DFT results

Task: estimate the rev-vdW-DF2 result for chd(ads) → cyclo[CH2CHCHCHCHCH](ads) + H(ads) on CH2CHCH2-precovered Mo(110) (2.7 CH2CHCH2 per nm²) (1.12 nm² cell, chd: 1,3-cyclohexadiene) (remark: this method missed its lab check on clean surfaces' barriers; the layer rearranges into a higher form than its reference, and a lower one may exist; any barrier to entering the layer is left out).
Answer: Ea,app (from the gas-phase reactant) -1.62 eV

Q: What does RPBE//rev-vdW-DF2 give for the reaction CH3CH2I* → CH2CH2I* + H* on Ru(0001) precovered with 2.9 CH2CHCH2 per nm² (1.02 nm² cell) (remark: any barrier to entering the layer is left out)?
A: The Ea,app (from the gas-phase reactant) is 1.55 eV.

Task: estimate the rev-vdW-DF2 result for the reaction Ni(CH2CHCH2)2* → Ni(CH2CHCH2)(CH2CHCH)* + H* on Ni/Si-terminated NiSi(111) precovered with 5.2 Cl per nm² (1.16 nm² cell) (remark: this method missed its lab check on clean surfaces' barriers; the barrier may be too high, as the path starts above the reactants' lowest state; the layer rearranges into a higher form than its reference, and a lower one may exist; the search may have missed a lower arrangement of the layer).
Answer: Ea,app (from the gas-phase reactant) -0.46 eV

Q: What does r2SCAN+rVV10//rev-vdW-DF2 give for the reaction H2O* → OH* + H* on Ir(211) precovered with 1.6 (Cp) per nm² (1.82 nm² cell) (remark: the same calculation in rev-vdW-DF2 missed its lab check on clean surfaces' barriers; any barrier to entering the layer is left out)?
A: The Ea,app (from the gas-phase reactant) is -0.19 eV.

Q: What does rev-vdW-DF2 give for the reaction AlH3(N(CH3)3)* → AlH3* + N(CH3)3* on Al/Sc-terminated Al3Sc(111) precovered with 2.5 acac per nm² (2.03 nm² cell, acac: acetylacetonate) (remark: this method missed its lab check on clean surfaces' barriers; the barrier may be too high, as the path starts above the reactants' lowest state)?
A: The Ea,app (from the gas-phase reactant) is 0.42 eV.

Q: What does RPBE//rev-vdW-DF2 give for the reaction Cu(dmap)2* → Cu(CH3N(CH3)CH2C(CH3)O)(dmap)* + H* on Al-terminated θ-CuAl2(001) precovered with 16.4 H per nm² (1.83 nm² cell, dmap: 1-dimethylamino-2-propoxide) (remark: the saddle has no imaginary mode on a rigid slab; the surface itself rearranges; the layer rearranges into a higher form than its reference, and a lower one may exist; may include a further rebuilding of the surface)?
A: The Ea,app (from the gas-phase reactant) is 1.43 eV.

Task: estimate the RPBE//rev-vdW-DF2 result for the reaction Rh(cod)(Cp)* → Rh(cyclo[CH2CH2CHCHCH2CHCHCH])(Cp)* + H* on Rh(211) precovered with 7.9 O per nm² (1.78 nm² cell, cod: 1,5-cyclooctadiene) (remark: the barrier may be too high, as the path starts above the reactants' lowest state; the layer rearranges into a higher form than its reference, and a lower one may exist).
Answer: Ea,app (from the gas-phase reactant) 3.45 eV and transition-state destabilisation relative to the clean surface, both energies referenced to the gas (positive = less stable) 2.74 eV

Task: estimate the optB88-vdW//rev-vdW-DF2 result for the elementary step SiCl4* → SiCl3* + Cl* on the Si termination of tetragonal WSi2(112) at 2.4 nm⁻² O precoverage (supercell area of 1.24 nm²) (remark: the same calculation in rev-vdW-DF2 missed its lab check on clean surfaces' barriers; the layer has a lower arrangement that the search missed; counts from the reactant's rearranged layer; the top may be too high, as its layer is in a higher form than the reactant's).
Answer: Ea,app (from the gas-phase reactant) 0.42 eV

Q: What does RPBE//rev-vdW-DF2 give for Si3H8* → SiH3SiHSiH3* + H* over Si-terminated CoSi2(111) in the presence of 3.6 CO per nm² (supercell area of 1.12 nm²) (remark: any barrier to entering the layer is left out)?
A: The Ea,app (from the gas-phase reactant) is 1.14 eV.

Q: What does rev-vdW-DF2 give for the reaction NbF5* → NbF4* + F* on Si-terminated NbSi2(10-12) precovered with 5.2 I per nm² (1.53 nm² cell) (remark: this method missed its lab check on clean surfaces' barriers; any barrier to entering the layer is left out; the saddle is mainly another motion than the bond's breaking)?
A: The Ea,app (from the gas-phase reactant) is -0.16 eV.